With r²SCAN, we obtain for IrZn15 [P-6m2] a density of states within about 0.4 eV of the Fermi level of 0.217 states/eV per atom.